* otherwise uncovered (10-10) surface of InN, reaction C2H5* + H* → C2H6(g) (recombinative desorption) at two top atoms that face each other across a trough (In-C2H5 and N-H), 1.61 nm² surface cell: r2SCAN+rVV10 ΔZPE of the activation barrier, relative to the path's initial state -0.14 eV, change in zero-point energy on reaction to the separated products -0.02 eV
* hydroxylated α-cristobalite SiO2(101) (single silanols, 4.9 OH/nm²), reaction O-W(NtBu)2(NMe2)* + N2H4 → O-W(NtBu)2(NHNH2)* + HNMe2 (co-reactant's ligand exchange; following O-H* + W(NtBu)2(NMe2)2 → O-W(NtBu)2(NMe2)* + HNMe2; the grafted W is bonded to one O of the surface), 1.63 nm² supercell: r2SCAN+rVV10 ZPVE correction to ΔE‡ referenced to the adsorbed reactants -0.15 eV, ZPE contribution to the barrier height measured from the separated reactants -0.05 eV, change in zero-point energy upon adsorption, before any reaction 0.10 eV, zero-point energy correction to the reaction energy (separated reactants to separated products) 0.00 eV
* bare monoclinic ZrO2(001), etch step *ZrBr + HBr(g) → *ZrBr-Br + H (on 1 O), where Br is shared with Zr (HBr splitting its H-Br bond; once the site has reacted with 1 HBr), 1.07 nm² cell: r2SCAN+rVV10 (remark: the saddle may be that of another motion; the surface is metastable, as it has a lower form) barrier ZPE correction (referenced to the adsorbed initial state) -0.02 eV, zero-point vibrational energy (ZPVE) contribution to the transition state energy relative to isolated reactants 0.02 eV
* (0001) surface of α-Al2O3, hydroxylated with 15.3 bridging OH per nm², reaction OH* + H2O2 → OOH* + H2O (surface group's replacement), 1.37 nm² supercell: r2SCAN+rVV10 ZPVE correction to ΔE‡ referenced to the adsorbed reactants -0.07 eV, ZPE contribution to the barrier height measured from the separated reactants -0.03 eV, change in zero-point energy upon adsorption, before any reaction 0.04 eV
* bare rutile TiO2(110), reaction H2S → SH* + H* (dissociative adsorption), 1.15 nm² surface cell: r2SCAN+rVV10 (remark: sensitive to the slab's thickness) zero-point vibrational contribution to the activation energy out of the adsorbed precursor state -0.08 eV, zero-point vibrational energy (ZPVE) correction to the TS energy, relative to the separated reactants 0.00 eV, ZPE(adsorbed state before reaction) − ZPE(separated reactants) 0.07 eV, difference in zero-point energy between the product and the separated reactants (product minus reactants) 0.12 eV
* chlorinated monoclinic HfO2(-111), with 9.2 Cl per nm², ligand transfer Cl* + Ga(CH3)3 → CH3* + GaCl(CH3)2, which hands CH3 to a top Hf atom (originally bonded to 4 O and 3 Cl), 1.31 nm² cell: r2SCAN+rVV10 (remark: includes the strain of a crowded layer; the saddle may be that of another motion) ZPE correction to E_a (from the adsorbed state) 0.07 eV, ZPE correction to E_TS (referenced to separated reactants) 0.11 eV
* H/Si(111), reaction GaCH3(g) + H* → GaH(CH3)* (insertion in a surface bond) at a surface Si atom, 1.15 nm² surface cell: r2SCAN+rVV10 zero-point vibrational contribution to the activation energy out of the adsorbed precursor state -0.02 eV, zero-point vibrational energy (ZPVE) correction to the TS energy, relative to the separated reactants 0.03 eV, ZPE(adsorbed state before reaction) − ZPE(separated reactants) 0.05 eV, difference in zero-point energy between the product and the separated reactants (product minus reactants) 0.05 eV